Calculated properties

silver copper sulfide in #62
functional: DD-r2SCANH with spin-orbit coupling
DD-r2SCANH minimum direct gap minus fundamental gap: 0.00 eV

inverse spinel zinc orthostannate in #74
functional: DD-r2SCANH with spin-orbit coupling
DD-r2SCANH minimum direct gap minus fundamental gap: 0.00 eV

ScSF in #59
functional: DD-r2SCANH
DD-r2SCANH minimum direct gap minus fundamental gap: 0.72 eV

AgInSnS$_4$ in #74
functional: DD-r2SCANH with spin-orbit coupling
DD-r2SCANH minimum direct gap minus fundamental gap: 0.11 eV

Sr$_3$Ga$_3$N$_5$ in #2
functional: DD-r2SCANH with spin-orbit coupling
DD-r2SCANH minimum direct gap minus fundamental gap: 0.00 eV

BaGeTeO6 in P-6c2
functional: DD-r2SCANH with spin-orbit coupling
DD-r2SCANH minimum direct gap minus fundamental gap: 0.32 eV

GaAlP$_2$ in #160
functional: DD-r2SCANH with spin-orbit coupling
DD-r2SCANH minimum direct gap minus fundamental gap: 0.52 eV

AgCdAlTe$_3$ in #9
functional: DD-r2SCANH with spin-orbit coupling
DD-r2SCANH minimum direct gap minus fundamental gap: 0.00 eV

Ca$_2$CdP$_2$ in #36
functional: DD-r2SCANH with spin-orbit coupling
DD-r2SCANH minimum direct gap minus fundamental gap: 0.07 eV

Mg$_5$ZnO$_6$ in #12
functional: DD-r2SCANH with spin-orbit coupling
DD-r2SCANH minimum direct gap minus fundamental gap: 0.36 eV

K3Si(NO3)F6 in P63/mmc
functional: DD-r2SCANH
DD-r2SCANH minimum direct gap minus fundamental gap: 0.00 eV

Mg$_5$Te$_4$S in #82
functional: DD-r2SCANH with spin-orbit coupling
DD-r2SCANH minimum direct gap minus fundamental gap: 0.00 eV

La$_2$ZnO$_4$ in #64
functional: DD-r2SCANH with spin-orbit coupling
DD-r2SCANH minimum direct gap minus fundamental gap: 0.00 eV

CaSiAsP in #24
functional: DD-r2SCANH with spin-orbit coupling
DD-r2SCANH minimum direct gap minus fundamental gap: 0.34 eV

CaLa$_4$Si$_3$O$_{13}$ in #173
functional: DD-r2SCANH with spin-orbit coupling
DD-r2SCANH minimum direct gap minus fundamental gap: 0.00 eV

SrZrGeO$_5$ in #15
functional: DD-r2SCANH with spin-orbit coupling
DD-r2SCANH minimum direct gap minus fundamental gap: 0.00 eV

Bi$_2$I$_4$O$_{13}$ in #19
functional: DD-r2SCANH with spin-orbit coupling
DD-r2SCANH minimum direct gap minus fundamental gap: 0.00 eV

In$_2$GeS in #122
functional: DD-r2SCANH with spin-orbit coupling
DD-r2SCANH minimum direct gap minus fundamental gap: 0.01 eV

SiSeS in #14
functional: DD-r2SCANH with spin-orbit coupling
DD-r2SCANH minimum direct gap minus fundamental gap: 0.02 eV

CdZn$_4$S$_5$ in #156
functional: DD-r2SCANH with spin-orbit coupling
DD-r2SCANH minimum direct gap minus fundamental gap: 0.00 eV

RbGaTe2 in I4/mcm
functional: DD-r2SCANH with spin-orbit coupling
DD-r2SCANH minimum direct gap minus fundamental gap: 0.59 eV

Ba$_5$CrN$_5$ in #12
functional: DD-r2SCANH with spin-orbit coupling
DD-r2SCANH minimum direct gap minus fundamental gap: 0.16 eV

Ca$_3$GaN$_3$ in #176
functional: DD-r2SCANH with spin-orbit coupling
DD-r2SCANH minimum direct gap minus fundamental gap: 0.27 eV

KCu2VSe4 in Ama2
functional: DD-r2SCANH with spin-orbit coupling
DD-r2SCANH minimum direct gap minus fundamental gap: 0.05 eV

NaGe$_2$N$_3$ in #36
functional: DD-r2SCANH with spin-orbit coupling
DD-r2SCANH minimum direct gap minus fundamental gap: 0.12 eV

K$_4$SnSe$_4$ in #62
functional: DD-r2SCANH with spin-orbit coupling
DD-r2SCANH minimum direct gap minus fundamental gap: 0.00 eV

SrSiO3 in Pm-3m
functional: DD-r2SCANH with spin-orbit coupling
DD-r2SCANH minimum direct gap minus fundamental gap: 0.65 eV

Bi$_2$TiO$_5$ in #62
functional: DD-r2SCANH with spin-orbit coupling
DD-r2SCANH minimum direct gap minus fundamental gap: 0.28 eV

TmCuW$_2$O$_8$ in #13
functional: DD-r2SCANH
remark: 4f levels left out
DD-r2SCANH minimum direct gap minus fundamental gap: 0.18 eV

NaNbN$_2$ in #166
functional: DD-r2SCANH with spin-orbit coupling
DD-r2SCANH minimum direct gap minus fundamental gap: 0.27 eV

Ag2CuAsO4 in P1
functional: DD-r2SCANH with spin-orbit coupling
DD-r2SCANH minimum direct gap minus fundamental gap: 0.61 eV

Rb$_2$HgO$_2$ in #139
functional: DD-r2SCANH with spin-orbit coupling
DD-r2SCANH minimum direct gap minus fundamental gap: 0.33 eV